r2SCAN on HSE06 geometries predicts that Tc on Ti's site in rutile TiO2 [P42/mnm] (charge +1, spin 1, about C2 symmetry, nucleus: Ti with 6 O at 1.93 to 1.99 Å, 3.58 Å from the atom with the most spin, mean of 2 alike) (remark: hardly checked against measurements for such a metal; in a test radical the isotropic part was over 25% off the all-electron value) has a ⁴⁷Ti Fermi contact term a_iso of -1.47 MHz and an axial component of the ⁴⁷Ti hyperfine tensor, (A∥ − a_iso)/2 of -0.24 MHz.